First-principles data

According to HISS, a Ga DB backed by three N atoms near the Al₀.₂₅Ga₀.₇₅N(0001)/Al₂O₃ interface (0.9 Å into the Al0.25Ga0.75N from interface 1, the Ga face, (0001), of Al0.25Ga0.75N against Al2O3, total charge 0, reaction: Ga• + HF → Ga-F + H) (remark: one path at one site in one model; the released atom ends up bonded, not free; not checked against measurements) has an energy of the transition state relative to the neutral dangling bond alone and HF in the gas of 1.32 eV, an energy of the final state relative to the neutral dangling bond alone and HF in the gas of 0.62 eV and a reaction energy from separated reactants to separated products of 0.27 eV. According to PBEsol on HSE06 geometries, the model's 26 Al atoms bonded to four O in the amorphous Al2O3 in a stack of Al₂O₃ on arsenic-terminated (001) GaAs (remark: atoms' shifts narrowly missed their lab check; one small model of the interface; the frozen core made Al's shifts 12% off in test molecules) has a mean initial-state Al 2p binding-energy shift (relative to the mean line inside the amorphous Al2O3) of 0.06 eV, a lowest initial-state Al 2p binding-energy shift (relative to the mean line inside the amorphous Al2O3) of -0.93 eV and a highest initial-state Al 2p binding-energy shift (relative to the mean line inside the amorphous Al2O3) of 0.66 eV. At the rev-vdW-DF2 level, adsorbed SiH₄ on Si-terminated NbSi₂(101̄2) (remark: this method missed its lab check on binding energies; some starts fell apart, so it may be short-lived) shows a harmonic free energy of adsorption at 10 Pa (200 °C) of 0.30 eV, a harmonic free energy of adsorption at 10 Pa (300 °C) of 0.54 eV and a harmonic free energy of adsorption at 10 Pa (400 °C) of 0.78 eV. At the PBEsol at r2SCAN's lattice level, a F–H defect pair (Fᵢ–Hᵢ) in m-hafnia (defect charge +1, C1 point symmetry) shows a bond length H-O (at the defect) of 0.993 Å, a distance H···O (to the nearest acceptor that the defect's H faces) of 1.784 Å and a bond length F-O (the shortest at the defect) of 2.172 Å. At the CCSD(T)//ωB97X-D3(BJ) level, the unimolecular decomposition of AlCl(OH)₂(g) to Al(OH)₂(g) and Cl(g) (remark: not checked against measurements) shows a bond dissociation energy at 0 K of 5.11 eV. At the r2SCAN level, near-interfacial V_O in an amorphous ZrO₂/Al₂O₃ bilayer, both layers amorphous (4.1 Å from interface 2 in a-ZrO₂, coordinated by 3 Zr) (remark: one site in one model; a metastable level in HSE06; the glass itself may hold the carrier; not converged with the cell's size; the same calculation in HSE06 missed its lab check) shows a transition level above valence band of amorphous ZrO2 (+1/0) of 3.54 eV. At the PBEsol level, SrPtIn intermetallic in Pnma (crystal structure from r2SCAN, cell edges b, a, c in order of increasing length) shows a product ρλ of resistivity and mean free path (constant mean free path, along a) of 21.8 ×10⁻¹⁶ Ω m², a product ρλ of resistivity and mean free path (constant mean free path, along b) of 12.5 ×10⁻¹⁶ Ω m², a product ρλ of resistivity and mean free path (constant mean free path, along c) of 26.8 ×10⁻¹⁶ Ω m² and a product ρλ of resistivity and mean free path (constant mean free path, from the conductivity's mean over directions) of 18.4 ×10⁻¹⁶ Ω m². According to r2SCAN-D4//ωB97X-D3(BJ), gaseous SnH2I2 (name: dihydridodiiodotin) (remark: not checked against measurements; probably a little low, as the bonds to iodine come out too short) has a vertical electron affinity of 0.51 eV and an anion vertical detachment energy of 2.82 eV. At the harmonic transition-state theory on optB88-vdW//rev-vdW-DF2 level, *SiH₂OH → *SiHOH + *H over W(110) (remark: the same calculation in rev-vdW-DF2 missed its lab check on barriers) shows a log10 of the backward rate constant in s⁻¹ (300 °C, per site at unit coverages) of 9.3. According to r2SCAN, an O atom (neighbours Ga at 1.81 Å (which has 4 O), In at 2.18 Å (7 O), In at 2.21 Å (6 O), In at 2.63 Å (5 O); 2.59 Å from the defect) at interstitial H (charge -1; as H on metal; nearest metals In at 1.9 Å, In at 2.0 Å, Ga at 2.8 Å, Ga at 3.0 Å and In at 3.1 Å) in amorphous phase of In-Ga-Zn-O with 10:1:1 cation stoichiometry (remark: not checked against measurements; a learned potential made the glass; usually not the lowest form at this charge; without the cell's charged background, about 0.2 eV higher per unit of positive charge; with the core hole its sign may differ) has an initial-state O 1s binding-energy shift (relative to its element's mean in the defect-free film) of -0.07 eV and an initial-state O 1s binding-energy shift (relative to the same atom without the defect) of -0.47 eV. At the r2SCAN on HSE06 geometries level, Ni on Ga's site in β-Ga2O3 in C2/m (charge 0, spin 1/2, on the Ga site with 6 O at a mean 2.00 Å, about C1 symmetry, nucleus: Ga with 4 O at 1.81 to 1.87 Å, 3.37 Å from the atom with the most spin) (remark: the isotropic part lacks core polarization; in a test radical the isotropic part was over 25% off the all-electron value) shows an isotropic ⁶⁹Ga hyperfine coupling a of 13.0 MHz and an axial ⁶⁹Ga hyperfine coupling b (A∥ = a + 2b) of 2.15 MHz. At the r2SCAN level, wurtzite GaN with 33.3% Lu on the cation sublattice ((0001)-oriented film at +3% biaxial strain, single Ga₃₂Lu₁₆N₄₈ special quasirandom structure, monodomain) (remark: not checked against measurements) shows a piezoelectric constant e33 of 2.45 C/m², a piezoelectric constant e31 of -0.43 C/m², a piezoelectric constant e15 of -0.09 C/m² and a piezoelectric constant e31,f of a clamped film of -1.82 C/m². At the rev-vdW-DF2//r2SCAN+rVV10 level, an inhibitor layer of 1,3-diisopropylimidazol-2-ylidene (bound by IiPr → C9H15N2* + ½ H2) on clean (0001) surface of ruthenium (1.57 nm² periodic slab model) (remark: r2SCAN+rVV10 missed its lab check on layers' densities and losses) shows a saturation coverage (until sites run out or further molecules gain over 2.0 eV less than the first) of 1.9 molecules per nm². According to rev-vdW-DF2, adsorbed NH₃ on Al-terminated Al₃Ti(110) has a zero-point energy change on adsorption of 0.09 eV, a net Bader charge on the adsorbate of -0.05 e, a work function change on adsorption (one adsorbate per 1.4 nm²) of -0.70 eV and a highest harmonic wavenumber of the adsorbate of 3414 cm-1. According to a collision-limit estimate on ωB97M-V//PBE0-D3(BJ), the gas-phase reaction HfCl3(NEtMe) → HfCl3 + NEtMe (remark: not checked against measurements) has a log10 of an upper bound on the high-pressure rate constant in s⁻¹ (200 °C) of -24.8, a log10 of an upper bound on the high-pressure rate constant in s⁻¹ (300 °C) of -17.1 and a log10 of an upper bound on the high-pressure rate constant in s⁻¹ (400 °C) of -11.8. According to PBE0-D3(BJ)//ωB97X-D3(BJ), the gas-phase silylation Nb((CH3)3CN)(N(CH3)2)3 + Si2H6 → Nb((CH3)3CN)(N(CH3)2)2(SiH3) + SiH3N(CH3)2 (remark: not checked against measurements) has a reaction enthalpy at 298 K of 24.6 kJ/mol.